DD-PBE0 on HSE06 geometries predicts that V_O in α-alumina (-1 charge state, S = 1/2, symmetry close to C1) (remark: this charge is never the stable one) has a total aluminum spin population of 0.70 electrons and a total oxygen spin population of 0.30 electrons.
r2SCAN on HSE06 geometries predicts that Ge_Al in wurtzite aluminum nitride (0 charge state, S = 1/2, symmetry close to Cs) (remark: this charge is never the stable one) has a total aluminum spin population of 0.16 electrons, a total germanium spin population of 0.27 electrons and a total nitrogen spin population of 0.57 electrons.